crystal; space group; system; theory; remark; result
a free-standing (100) film of 7 cation layers cut from polar orthorhombic (Pca21) Hf0.5Zr0.5O2; -; polar axis c, Hf and Zr in alternate planes, bare; HSE06 on r2SCAN+rVV10 geometries; not checked against measurements; "surface formation energy (mean of both faces) 1.45 J/m2; energy difference E − E_m (m: bulk monoclinic P21/c phase) 396.5 meV per cation; energy of the parent bulk crystal relative to the bulk monoclinic (P21/c) phase 66.5 meV per cation; E_vac at the face with positive polarisation charge referenced to E_vac at the face with negative polarisation charge -0.25 eV"
bare W(110); -; "reaction Hf(NMe2)4 → C8H23HfN4* + H* (by C-H scission; Hf(NMe2)4 = tetrakis(dimethylamido)hafnium) at a full inhibitor layer of butylphosphonic acid (bound by BuPO3H2 → PC4H10O3* + ½ H2; 5.4 per nm²), 1.48 nm² cell, gas at 10 Pa"; transition-state theory on rev-vdW-DF2//r2SCAN+rVV10; "not checked against measurements; a structure isn't fully relaxed; from a constrained structure, not a true saddle; the final products' energy is unknown; with estimated vibrations"; "base-10 logarithm of the per-site net rate in s⁻¹ at 150 °C, assuming no competing reactions -104.2; base-10 logarithm of the per-site net rate in s⁻¹ at 250 °C, assuming no competing reactions -85.6; base-10 logarithm of the per-site net rate in s⁻¹ at 350 °C, assuming no competing reactions -72.9"
beryllium and hafnium co-doped AlN, hexagonal BN-like polymorph with planarity enforced, 4.17% and 4.17% of cation sites respectively; -; stress-free, Al44Be2Hf2N48 SQS supercell, one configuration; HSE06 on r2SCAN+rVV10 geometries; this method missed its lab check; calculated electronic band gap (counting any defect levels) 4.30 eV
the aqueous oxidation of the Si-H bond of Si(OH)2F-H by H2O2; -; 3 further explicit waters, etchant at 1 mol/L, multistep oxidation; ωB97M-V/SMD//B3LYP-D4; this method missed its lab check; "overall free-energy barrier ΔG‡ (25 °C, largest climb from the reactants or any earlier minimum) 103.5 kJ/mol; log10 of the Eyring rate constant per bond (s⁻¹) at 25 °C and 1 M etchant -5.3; log_10 of the per-bond second-order Eyring rate constant (M⁻¹ s⁻¹) at 25 °C in the dilute limit -5.3"
tantalum disilicide (TaSi2); P6_222; Ni dissolved, rich conditions defined by equilibrium with the elemental solids or by vacancy formation energies falling to zero, other intermetallic or compound phases disregarded; PBEsol on r2SCAN geometries; "the same calculation in r2SCAN missed its lab check; this route is in doubt"; "equilibrium E_a for Ta-vacancy-assisted diffusion from the ground-state site, Ta-rich 10.87 eV; equilibrium E_a for Ta-vacancy-assisted diffusion from the ground-state site, Si-rich 6.65 eV"
unpassivated Ir(111) surface; -; reaction Si2H6 → SiH3* + SiH3* (dissociative adsorption), surface cell area 1.02 nm²; rev-vdW-DF2//r2SCAN+rVV10; "not checked against measurements; other bonds change too"; reaction energy ΔE, separated reactants → product -4.65 eV
tmm adsorbed on Cu(111); -; tmm: trimethylenemethane; rev-vdW-DF2; -; "adsorbate net charge from Bader charge analysis -0.41 e; ΔΦ upon adsorption (1 adsorbate per 0.9 nm²) -0.54 eV; highest-frequency harmonic mode of the adsorbate 3077 cm-1"
hydroxylated α-cristobalite SiO2(101) (single silanols, 4.9 OH/nm²); -; "C atom (in C4H11NSi; bonded to 2 H and Si) of the adsorbed product of the step O-SiMe2(NMe2)* + H → O-SiMe(NMe2)(CH2)* + H2 (earlier: SiMe2(NMe2)2 binds at O-H and loses NMe2 as HNMe2), 0.61 nm⁻² coverage"; r2SCAN on r2SCAN+rVV10 geometries; the product may have lower forms; "Q_Bader of C (ground state) -0.77 e; C local magnetic moment (spin part, ground state) 0.45 μB"